Calculated properties

SnSiFe6Ge4 (space group P6/mmm) | MACE-MPA-0 (machine-learned potential) (remark: without LO-TO splitting) | highest optical phonon frequency at Γ 339 1/cm